[DFT-r2SCAN] a-B0.27C0.23N0.19H0.31 (2.721 g/cm3) (remark: a learned potential made the glass): static dielectric constant = 7.584